Computed values

gas-phase reaction YCp2(vinyl) → YCp2 + vinyl by PBE0-D3(BJ) → Y-C internuclear distance to the outgoing ligand in the undissociated reactant 2.321 Å, total Wiberg-Mayer bond order to the dissociating ligand 0.69, compliance-based force constant of the bond that breaks 161 N/m, total Bader charge of the departing ligand in the reactant complex -0.67 e, De to unrelaxed fragments 368 kJ mol⁻¹